Calculated properties

compound  space group  system  theory  remark  result
Ba3KO9Ru2  P6_3/mmc  neutral vacant Ru site, 30 atoms per supercell  DFT-LDA  -  net spin magnetization integrated over the cell 7.98 μB; maximum spin magnetic moment on a single atom 1.398 μB
As2GaIn5P4  P1  neutral vacant As site (next to 4 In), 24 atoms per supercell  GGA-PBE  doubtful  net spin magnetization integrated over the cell 0.174 μB; maximum spin magnetic moment on a single atom 0.014 μB
C2SiZr  P6_3mc  neutral vacant C site (3-fold site), 32 atoms per supercell  WC  doubtful: the moment doesn't fit the electron count, so bands are partly filled on this k-mesh  net spin magnetization integrated over the cell 0.743 μB; maximum spin magnetic moment on a single atom 0.122 μB
Cd5S3Se2  R3m  Sb atom occupying a Se lattice site (site 1 of 2), doped with 12.5% antimony  GGA-PBEsol  doubtful: the moment doesn't fit the electron count, so bands are partly filled on this k-mesh  net spin magnetization integrated over the cell 0.556 μB; maximum spin magnetic moment on a single atom 0.122 μB
BrClHf2N2  R3m  neutral vacant N site (site 2 of 2), 24 atoms per supercell  vdW-DF-C09  doubtful  net spin magnetization integrated over the cell 0.000 μB; maximum spin magnetic moment on a single atom 0.000 μB
Ca6MnN5  P6_3/mcm  neutral F interstitial, 24 atoms per supercell  GGA-PBE  -  net spin magnetization integrated over the cell 3 μB; maximum spin magnetic moment on a single atom 1.672 μB
beta-silicon nitride  -  neutral vacant N site (site 1 of 2), 28 atoms per supercell  GGA-PBEsol  -  net spin magnetization integrated over the cell 0.999 μB; maximum spin magnetic moment on a single atom 0.101 μB
chalcopyrite AlGaP2  -  neutral P-on-Ga antisite defect, 32 atoms per supercell  GGA-PBEsol  doubtful  net spin magnetization integrated over the cell 0.215 μB; maximum spin magnetic moment on a single atom 0.029 μB
BiSbTe3  -  Si substituting for Sb in a sheet, under +0.8% of biaxial strain in its plane, 14.3% Si  GGA-PBE  doubtful  net spin magnetization integrated over the cell 0.973 μB
La2O5Re  P4/n  neutral Li interstitial, 32 atoms per supercell  r²SCAN  -  net spin magnetization integrated over the cell 0.967 μB; maximum spin magnetic moment on a single atom 0.402 μB
MgS2SeZn2  P3m1  As atom occupying a Se lattice site, at a (0001) biaxial strain of +1.5% (ordered structure's axes), site fraction 1/4  PW91  doubtful: the moment doesn't fit the electron count, so bands are partly filled on this k-mesh  net spin magnetization integrated over the cell 0.556 μB; maximum spin magnetic moment on a single atom 0.113 μB
phenacite-type germanium(IV) nitride  -  neutral vacant N site (site 2 of 2), 28 atoms per supercell  HSEsol  doubtful  net spin magnetization integrated over the cell 0.250 μB; maximum spin magnetic moment on a single atom 0.037 μB
O8ScTa2Y  P2  neutral Sc-on-Ta antisite defect (site 2 of 2), 24 atoms per supercell  r²SCAN  -  net spin magnetization integrated over the cell 2 μB; maximum spin magnetic moment on a single atom 0.532 μB
scandium aluminate  R3c  Ti atom occupying a Sc lattice site, 1 of 8 replaced  GGA-PBEsol  -  net spin magnetization integrated over the cell 1 μB; maximum spin magnetic moment on a single atom 0.828 μB
carbon dioxide  Ima2  P atom occupying an O lattice site (site 2 of 3), doped with 12.5% phosphorus  GGA-PBE  -  net spin magnetization integrated over the cell 1 μB; maximum spin magnetic moment on a single atom 0.281 μB
Sn3GeO8  Cmmm  neutral Sn vacancy (site 2 of 2), 24-atom cell  GGA-PBE  -  net spin magnetization integrated over the cell 4 μB; maximum spin magnetic moment on a single atom 0.474 μB
GeHf3O8  P-43m  neutral vacant Hf site, 24 atoms per supercell  r²SCAN+rVV10  -  net spin magnetization integrated over the cell 4 μB; maximum spin magnetic moment on a single atom 0.593 μB
Ge7Si  Pmn21  neutral Ge vacancy (site 2 of 7), 32-atom cell  r²SCAN  doubtful  net spin magnetization integrated over the cell 0.242 μB; maximum spin magnetic moment on a single atom 0.023 μB
AsIn4P3  P-43m  neutral vacant P site, 32 atoms per supercell  GGA-PBEsol  doubtful  net spin magnetization integrated over the cell 0.250 μB; maximum spin magnetic moment on a single atom 0.013 μB
hafnium titanate  P2_1/m  F atom occupying an O lattice site (site 2 of 4), doped with 6.25% fluorine  PBE+U  -  net spin magnetization integrated over the cell 1 μB; maximum spin magnetic moment on a single atom 0.565 μB
Ga3InO6  Cm  P atom occupying an O lattice site (site 6 of 6), 1 of 18 replaced  GGA-PBE  -  net spin magnetization integrated over the cell 1 μB; maximum spin magnetic moment on a single atom 0.334 μB
Ge4SSe2Te  Pm  Al atom occupying a Ge lattice site (site 2 of 4), 1 of 16 replaced  HSE  doubtful  net spin magnetization integrated over the cell 0.000 μB; maximum spin magnetic moment on a single atom 0.000 μB
Sc3Al2N5  R-3m  neutral Sc vacancy (site 1 of 2), 40-atom cell  GGA-PBEsol  doubtful: the moment doesn't fit the electron count, so bands are partly filled on this k-mesh  net spin magnetization integrated over the cell 1.112 μB; maximum spin magnetic moment on a single atom 0.144 μB
C2NbV  P-6m2  N atom occupying a C lattice site, 1 of 18 replaced  GGA-PBEsol  doubtful  net spin magnetization integrated over the cell 2.128 μB
β-cristobalite silicon dioxide  I-42d  N atom occupying an O lattice site, 1 of 16 replaced  GGA-PBE  -  net spin magnetization integrated over the cell 1 μB; maximum spin magnetic moment on a single atom 0.514 μB
Ga2In6S3Se5  Pm  Br atom occupying a Se lattice site (site 1 of 5), doped with 20% bromine  r²SCAN  doubtful: the moment doesn't fit the electron count, so bands are partly filled on this k-mesh  net spin magnetization integrated over the cell 0.801 μB; maximum spin magnetic moment on a single atom 0.089 μB
VOCl  Pmmn  neutral Cl vacancy, under +1.5% of biaxial strain in the (001) plane, 24-atom cell  rVV10  -  net spin magnetization integrated over the cell 17 μB; maximum spin magnetic moment on a single atom 1.661 μB
Al3BN4  Cmc2_1  Fe atom occupying an Al lattice site (site 2 of 2), 1 of 18 replaced  GGA-PBE  -  net spin magnetization integrated over the cell 5 μB; maximum spin magnetic moment on a single atom 3.279 μB
CdHg3MgS5  Imm2  Ag atom occupying a Hg lattice site (site 3 of 3), doped with 16.7% silver  GGA-PBE  doubtful  net spin magnetization integrated over the cell 0.001 μB; maximum spin magnetic moment on a single atom 0.000 μB
Li2O6TeZr  R3  neutral vacant Zr site, 40 atoms per supercell  RPBE  -  net spin magnetization integrated over the cell 4 μB; maximum spin magnetic moment on a single atom 0.370 μB
BaCaO6Ti2  Amm2  neutral vacant O site (3-fold site), 30 atoms per supercell  GGA-PBE  doubtful: the moment doesn't fit the electron count, so bands are partly filled on this k-mesh  net spin magnetization integrated over the cell 1.718 μB; maximum spin magnetic moment on a single atom 0.348 μB
zirconium dioxide  P4_2/nmc  P atom occupying an O lattice site, 1 of 16 replaced  vdW-DF2  -  net spin magnetization integrated over the cell 1 μB; maximum spin magnetic moment on a single atom 0.441 μB